DFT results

Compound; Space group; Theory; Remark; ΔH_mix relative to BiSeI (P21/m) and BiSeBr (P21/m) [meV atom⁻¹]
Bi4Se4IBr3; Cm; r2SCAN+D4; doubtful: it includes the strain energy of another functional's geometry; 1.371